formula  space group  case  functional  remark  formation energy [eV]
Ge2Si  P3m1  neutral Ge-on-Si antisite (site 1 of 2), 24-atom cell, Ge-rich  LDA  doubtful: it includes the strain energy of another functional's geometry  0.01